First-principles data

r²SCAN+rVV10//rev-vdW-DF2 predicts that the reaction SiCl3OCH(CH2N(CH3)2)(CH3)* → dmap* + SiCl3* on Ni/Si-terminated NiSi(010) (axes b < a < c) (dmap: 1-dimethylamino-2-propoxide) (remark: the same calculation in rev-vdW-DF2 missed its lab check; the surface itself rearranges; it probably has a faster way to split; only an estimate, as no saddle converged) has an intrinsic activation energy of the surface step, from the adsorbed reactant of 0.92 eV and an E_TS − E(gas-phase reactant) of -0.72 eV.

rev-vdW-DF2 gives the band of the antisymmetric Si-N stretch of NH bonded to two Si (one mode per cell) at the reacting site after the step N-H* + MoCl5 → N-MoCl4* + HCl on β-Si3N4(0001) surface terminated with 6.0 NH2 and 6.0 NH per nm² (1.5 nm² cell) (remark: other bonds also changed, which the equation doesn't show; the product may have lower forms) an average length of the stretching bonds of 1.718 angstrom.

r²SCAN predicts that a Ga atom (bonded to 4 O and 1 H; to 5 O without the defect; 1.78 Å from the defect) at an O vacancy holding two H (charge +2; as one H on metal and a hydroxyl; the missing O was bonded to 1 In, 1 Ga and 1 Zn; nearest metals Ga at 2.1 Å, Zn at 2.2 Å, In at 2.7 Å, Ga at 2.8 Å and Zn at 3.1 Å) in amorphous InGaZnO_x (In/Ga/Zn molar ratio 1/4/1) (remark: not checked against measurements; a learned potential made the glass; without the cell's charged background, about 0.2 eV higher per unit of positive charge; with the core hole its sign may differ) has an initial-state ΔBE(Ga 1s) vs. the Ga mean in the defect-free film of 0.38 eV and a change in the atom's initial-state Ga 1s binding energy on introducing the defect of 0.44 eV.

r²SCAN gives interstitial H in amorphous In-Si-Zn-O with an In:Si:Zn atomic ratio of 3:1:2 (charge +1, as a hydroxyl whose O is bonded to Zn at 1.90 Å, In at 2.09 Å, with the next O 1.73 Å from H) (remark: a learned potential made the glass; this method's wavenumbers just missed their lab check) a harmonic wavenumber of the O–H stretching mode of 3436 cm⁻¹, a r(O–H) of 0.978 angstrom and a Bader charge of the hydrogen atom of 0.61 e.

LAK on r²SCAN geometries gives a Ga atom (bonded to 4 O at 1.83 to 1.92 Å) in amorphous Ga-Zn oxide (Ga:Zn = 1:2) (defect-free, quenched sample 7) (remark: such values missed their lab check; a learned potential made the glass) a ⁷¹Ga QCC (C_Q) of 16.0 MHz.

GGA-PBEsol gives Cr-doped rocksalt GaN with 16.7% of the cation sites substituted (stress-free, one quasi-random Ga40Cr8N48 cell) (remark: not checked against measurements; an electronic state is unsure) a unit-cell dimension a of 4.210 angstrom.

PBEsol on rescaled r²SCAN geometries (VASP) gives Ga_Al at the (111) CTB in scandium trialuminide (Pm-3m, No. 221) (a mirror twin, relative to its site in the bulk) (remark: not checked against measurements) a site energy at 0.0 Å from the fault center with 8 Al and 4 Sc neighbors of -0.034 eV and a site energy at 2.3 Å from the fault center with 8 Al and 4 Sc neighbors of 0.019 eV.

TASK on r²SCAN geometries predicts that P6_3mc ZnO with a substitutional Ta_Zn concentration of 5.9×10²⁰ cm⁻³ (1.39% of Zn sites) (periodic array of neutral dopants, at the undoped r2SCAN lattice, site symmetry 3m, no spin-orbit coupling) (remark: not checked against measurements; another form is close in energy, and other methods may prefer it) has a change in energy on doping of the lowest level arising from the conduction band edge splitting of -0.833 eV, a spectral weight (split conduction band edge, lowest level) of 29 %, a shift of the second-lowest split CBM level upon doping of 0.359 eV and a spectral weight of the first excited sublevel of the split conduction band minimum (CBM) of 66 %.

r²SCAN+rVV10 predicts that polar o-ZrO2 co-doped on the cation sublattice with La (6.25%) and Ta (6.25%) ((001) film at +2% biaxial strain, one quasi-random Zr28La2Ta2O64 cell) has an ECN(Ta) of 5.9 and an average bond length of Ta of 2.032 angstrom.

DD-r²SCAN predicts that a vacancy of O next to a vacancy of Si in Si2N2O (Cmc21) (in its lowest form at each charge) (remark: the supercell may bias an open shell's anisotropy; not checked against measurements) has a lowest eigenvalue of the elastic dipole tensor in charge state -1, with the Fermi level at the VBM (positive for lattice expansion) of 2.9 eV, a P_2 (principal elastic dipole components ordered P_1 ≤ P_2 ≤ P_3, positive = expansive), q = -1, E_F = E_VBM of 3.4 eV and a highest elastic dipole principal value for the defect with charge -1, Fermi level at the top of the valence band (expansion positive) of 10.1 eV.

GGA-PBEsol gives iridium monosilicide (Pnma, No. 62) (MnP-type structure, axes b < a < c, in shear on (100) along [010], other stresses relaxed) a shear component of the Cauchy stress at an imposed shear strain of 1.4% of 1.55 GPa, a shear component of the Cauchy stress at an imposed shear strain of 3.5% of 3.78 GPa, a shear component of the Cauchy stress at an imposed shear strain of 7% of 6.93 GPa, a shear component of the Cauchy stress at an imposed shear strain of 10.5% of 8.98 GPa, a shear component of the Cauchy stress at an imposed shear strain of 14% of 10.1 GPa and a shear component of the Cauchy stress at an imposed shear strain of 17.5% of 10.8 GPa.

HSE06-D3(BJ)//r²SCAN+rVV10 gives the ligand transfer F* + HBr → Br* + HF, which hands Br to a top Al atom (originally bonded to 6 F) on 6-coordinate surface site on α-AlF3(01-12) (1.92 nm² cell) (remark: r2SCAN+rVV10 missed its lab check on barriers; a higher saddle may lie on the way; a lower path may exist) a ΔE‡ relative to the adsorbed state of 1.19 eV, an energy of the TS referenced to the separated reactants of 0.27 eV, a reverse activation energy from the adsorbed products of 1.41 eV and a max_(i<j) (E_j − E_i) along the reaction path, including desorption of 1.37 eV.

ωB97M-V/SMD//B3LYP-D4 with no outer waters gives the aqueous conversion of [Mn(C2H4NO2)(OH)(H2O)3] (distorted octahedral, sextet, ligand bound by 1 amine N and 1 carboxyl O) to [Mn(C2H4NO2)(OH)(H2O)2] (trigonal bipyramidal, sextet, ligand bound by 1 amine N and 1 carboxyl O) (balanced by liquid water; ligand, in any protonation state: glycinate) (remark: not checked against measurements) a standard Gibbs free energy change at 25 °C of -2.0 kJ mol⁻¹.

optB86b-vdW on r²SCAN geometries gives a substitutional Cd impurity at the N site (Cd(N)) in N3 Nb4 (I4/mmm, No. 139) (the lowest of the inequivalent sites, rich limits set by the pure elements or spontaneous vacancies, ignoring other compounds) (remark: not checked against measurements) a solution energy of Cd under Nb-rich conditions, relative to bulk Cd of 6.81 eV and a solution energy of Cd under N-rich conditions, relative to bulk Cd of 9.49 eV.

r²SCAN-D4//ωB97X-D3(BJ) predicts that gaseous Ir(OOH)Cl2 (remark: a ground state's spin is unsure; strong spin-orbit coupling is left out) has a singlet–triplet gap (E_S − E_T) of -10.3 kJ mol⁻¹.

rev-vdW-DF2 predicts that the band of the torsion of OH bonded to Si (one mode per cell) at the reacting site after the step Mg-O-H* + Hf(NMe2)4 → Mg-O-Hf(NMe2)3* + HNMe2 (earlier: MgCp2 binds at O-H and loses Cp as CpH, then H2O replaces the grafted group's Cp with OH, releasing CpH) on SiO2(101) (α-cristobalite, 4.9 single silanols/nm²) (1.6 nm² cell) (remark: such values missed their lab check in r2SCAN+rVV10; the product may have lower forms) has a harmonic frequency of 934 cm⁻¹.

r²SCAN+rVV10//rev-vdW-DF2 predicts that SiH3CH3 on nickel-terminated δ-Ni2Si(100) (axes b < a < c) with a pre-existing CH2CHCH2 coverage of 2.9 per nm² (1.05 nm² cell) (remark: the same calculation in rev-vdW-DF2 missed its lab check on clean surfaces; the layer rearranges into a higher form than its reference, and a lower one may exist) has an energy of adsorption (negative = exothermic) of -1.51 eV.

BEEF-vdW on rescaled rev-vdW-DF2 geometries predicts that Ni_Ta defect at a depth of 3.7 Å in N-terminated ε-TaN(10-11) (remark: the same calculation in rev-vdW-DF2 missed its lab check on pure metals) has a substitutional formation energy referenced to ferromagnetic solid Ni and to solid Ta of 3.93 eV.

GGA-PBEsol gives layered hexagonal (held flat) ZnO with Ca on 16.7% of the cation sites (stress-free, one quasi-random Zn40Ca8O48 cell) (remark: not checked against measurements) an energy relative to the wurtzite phase of 91.7 meV per formula unit.

r²SCAN gives an additional C atom in a-Ti42C17N41 (in one cell, at the highest saddle of the easiest endless path, with nearby atoms N 2.03, Ti 2.05, Ti 2.08, Ti 2.10, Ti 2.21, N 2.27, Ti 2.30 Å away, without zero-point energy) (remark: not checked against measurements; the glass itself settled at a site, which makes this unsure; a most stable site has a host atom moved to another place, and a lower one may have been missed; an unconverged hop may be higher; exchange with the host's own atoms wasn't searched, and may be easier; for H in metallic glasses such barriers are mostly above the measured ones; a learned potential made the glass) a diffusion energy barrier of 3.20 eV.

r²SCAN gives an In atom (with a share of the trapped electrons; neighbours O at 2.20, 2.25, 2.26, 2.27 and 2.38 Å; nearest metal Zn at 2.72 Å; 2.13 Å from the defect) at an O vacancy with one H 3.5 Å away (charge -1; as H on metal; the missing O was bonded to 1 In and 3 Zn; the metals nearest to the vacant site are Zn at 1.5 Å, Zn at 2.0 Å, Zn at 2.1 Å, In at 2.1 Å and In at 3.5 Å) in amorphous indium-zinc oxide (1:3 In:Zn) (remark: not checked against measurements; a learned potential made the glass; it may ionize in a larger cell; metals trap two of the electrons, and in HSE06 such forms are almost never as stable as charge +1; without the cell's charged background, about 0.2 eV higher per unit of positive charge; with the core hole its sign may differ) an initial-state ΔBE(In 1s) vs. the In mean in the defect-free film of 0.16 eV and a change in the atom's initial-state In 1s binding energy on introducing the defect of 0.08 eV.

r²SCAN molecular dynamics gives the recoil ejection of CuI from the surface of pristine Cu(111) after an uptake of 4.6 I atoms nm⁻² (kick along the outward normal to the group CuI as a whole with ligands that it shared with its neighbours, which has 9 Cu-Cu and 2 I-Cu bonds to the surface and whose Cu lies 2.22 Å below the highest atom, 0.66 nm² cell at 0 K, one trajectory after a recoil of 6.109 eV) a normal component of the CuI kinetic energy after 190.18 fs of 1.90 eV, a normal component of the CuI kinetic energy after 226.05 fs of 1.65 eV, a normal component of the CuI kinetic energy after 261.74 fs of 1.43 eV, a normal component of the CuI kinetic energy after 309.57 fs of 1.09 eV, a normal component of the CuI kinetic energy after 363.38 fs of 0.66 eV and a normal component of the CuI kinetic energy after 429.15 fs of 0.34 eV.

GGA-PBEsol gives the band of the antisymmetric N-C stretch of CH3 bonded to N (mixed with the rock of CH3 bonded to N; the higher in wavenumber of 2 such; 4 modes per cell) at the reacting site after the step Hf(NMe2)4 → Hf(NMe2)3* + NMe2* on bare Ge(100), with buckled dimers (p(2×2)) (1.3 nm² cell) (remark: another conformer than in r2SCAN+rVV10; the product may have lower forms) an intensity-weighted mean harmonic frequency of 1173 cm⁻¹.

RPBE//rev-vdW-DF2 predicts that Al(C2H5)3 adsorbed on Al/Ni-terminated NiAl(110) precovered with 1.2 iPr-amd per nm² (1.64 nm² cell, iPr-amd: N,N'-diisopropylacetamidinate) (remark: the same calculation in rev-vdW-DF2 missed its lab check on clean surfaces; the layer rearranges into a higher form than its reference, and a lower one may exist; the clean surface's cell may differ in width) has an E_ads − E_ads(clean surface), positive if weaker of 1.39 eV.

HSE06 on r²SCAN+rVV10 geometries gives Ga/Lu co-substituted wurtzite AlN with cation-site fractions of 12.5% Ga and 12.5% Lu (stress-free, one quasi-random Al36Ga6Lu6N48 cell, lowest unconstrained path found for polarization reversal in 48 formula units) (remark: not checked against measurements) a polarization reversal barrier of 73.6 meV per formula unit.

rev-vdW-DF2 predicts that the reaction TiF4(g) + N2H4(g) → TiN(s) + 1/2 N2(g) + 4 HF(g) (remark: this method missed its lab check, putting depositions too far uphill) has a ZPE-uncorrected reaction energy (electronic energies only) of 1.67 eV, a free energy change of the reaction at 200 °C, 1 bar of each gas of -0.02 eV, a free energy change of the reaction at 300 °C, 1 bar of each gas of -0.32 eV and a free energy change of the reaction at 400 °C, 1 bar of each gas of -0.64 eV.

RPBE//rev-vdW-DF2 predicts that the reaction Ti(cyclo[CCHCHCHCH])(CH3)2(Cp)* → Ti(CH3)2(Cp)* + cyclo[CCHCHCHCH]* on Si/Ti-terminated C54-TiSi2(131) (axes a < b < c) (remark: an adsorbate's ring lies on the surface, and has nearly left its metal) has an intrinsic activation energy of the surface step, from the adsorbed reactant of 1.02 eV.

r²SCAN predicts that an O atom (bonded to 1 In and 2 Ga; 3.63 Å from the defect) at interstitial H (charge +1; as a hydroxyl; nearest metals Ga at 2.4 Å, Ga at 2.7 Å, In at 2.8 Å, In at 2.8 Å and In at 2.8 Å) in amorphous In-Ga oxide (In:Ga = 1:1) (remark: such values missed their lab check; a learned potential made the glass) has an oxygen-17 quadrupolar coupling C_Q of 3.98 MHz and an EFG asymmetry parameter η of 0.47.

r²SCAN gives a Zn atom (with a share of the trapped electrons; neighbours O at 1.95, 2.04 and 2.06 Å; nearest metal Zn at 2.46 Å; 1.81 Å from the defect) at an O vacancy (charge 0; the missing O was bonded to 4 Zn; nearest metals Zn at 1.7 Å, Zn at 1.7 Å, Zn at 1.8 Å, Zn at 2.4 Å and Zn at 3.2 Å) in amorphous indium-zinc oxide (1:5 In:Zn) (remark: a learned potential made the glass) a change in atomic-sphere s occupancy Δn_s (same atom, with the defect minus without) of 0.05.

HSE06+D3(BJ) gives the O-centered Hf₂O dangling bond near the monolayer WS2–amorphous HfO2 interface after H addition (1.5 Å into the amorphous HfO2 from interface 2) (remark: one site in one model; shallow levels aren't counted; a lower structure may be missing) a stable charge state q for all Fermi levels in the gap of the WS2 monolayer of 0.00 e.

HSE06 on r²SCAN geometries gives an O atom (bonded to 3 In; 3.11 Å from the defect) at an O vacancy holding two H (charge 0; as two H on metals; the missing O was bonded to 2 In and 1 Zn; nearest metals Zn at 1.9 Å, In at 2.2 Å, In at 2.4 Å, Zn at 3.2 Å and In at 3.4 Å) in amorphous indium-zinc oxide (5:1 In:Zn) (remark: such values missed their lab check; a learned potential made the glass; the structure isn't a minimum in HSE06) an oxygen-17 quadrupolar coupling C_Q of 4.36 MHz.

rev-vdW-DF2//r²SCAN+rVV10 predicts that the reaction Sr* + F* + CH3COOH(g) → Sr(CH3COO)* + HF(g) at a top Sr atom (originally bonded to 7 F) on SrF2(111) (1.29 nm² cell) (remark: not checked against measurements) has a reaction energy of the ligand uptake step of 0.23 eV.